DFT results

## LiLuZnWO₆ in P2₁
r2SCANh results
theoretical band-gap energy: 4.2 eV

## SrMg₂Se₄ (strontium magnesium selenide) in Immm
DFT-HSE06 results
theoretical band-gap energy: 2.1 eV

## Sr₄CoN₃ (strontium cobalt nitride) in I4/mmm
DFT-r2SCAN results
theoretical band-gap energy: 0.0 eV

## LiH (lithium hydride) in F-43m
HSEsol results
theoretical band-gap energy: 5.1 eV

## YZrIrO₆ (yttrium zirconium iridium oxide) in P2₁/c
DFT-r2SCAN results
theoretical band-gap energy: 0.4 eV

## CuMg2AlTe4 in I-4
DFT-HSE06 results
theoretical band-gap energy: 2.5 eV

## Li2CdSiTe4 in I-42m
G0W0 with spin-orbit coupling results
theoretical band-gap energy: 2.4 eV